Computed values

monoclinic PuBaLiO5 (No. 15) was studied in r2SCAN+U, where its energy of formation equals -2.6 eV/atom.

monoclinic Ir3NiO6 (No. 10) was studied in r2SCAN+U, where its energy of formation equals -0.9 eV/atom.

Within r2SCAN, HfPtGa2 (Cmcm) is found to have an energy of formation of -0.8 eV/atom.

monoclinic VCu2CsBr8 (No. 12) was studied in r2SCAN+rVV10, where its energy of formation equals -0.9 eV/atom.

hexagonal In5CuY3 (No. 189) was studied in r2SCAN, where its energy of formation equals -0.6 eV/atom.

Within r2SCAN, orthorhombic Ta2O14S3 (No. 33) is found to have an energy of formation of -1.9 eV/atom.

Within r2SCAN+rVV10, orthorhombic VSb (No. 51) is found to have an energy of formation of -0.1 eV/atom.

Within r2SCAN, orthorhombic Al2Pt3La (No. 63) is found to have an energy of formation of -1.2 eV/atom.

monoclinic GaZnPd6Ba2 (No. 12) was studied in r2SCAN, where its energy of formation equals -0.6 eV/atom.

When Ag2Se (P212121) is measured, the formation enthalpy is -38 kJ/mol, or -0.131 eV/atom (298 K). orthorhombic Ag2Se (No. 62) was studied in r2SCAN, where its energy of formation equals -0.1 eV/atom.

orthorhombic Ag3SBr (No. 63) was studied in r2SCAN, where its energy of formation equals -0.2 eV/atom.

Within r2SCAN, Ti2VGe2 (P4/mbm) is found to have an energy of formation of -0.6 eV/atom.

TiMnAu6 (C2/m) was studied in r2SCAN, where its energy of formation equals -0.3 eV/atom.

Within r2SCAN, Ti3CoC (Cmcm) is found to have an energy of formation of -0.5 eV/atom.

monoclinic V2CrFrO7 (No. 13) was studied in r2SCAN+U, where its energy of formation equals -2.4 eV/atom.

Within r2SCAN, triclinic Al12Fe7 (No. 2) is found to have an energy of formation of -0.2 eV/atom.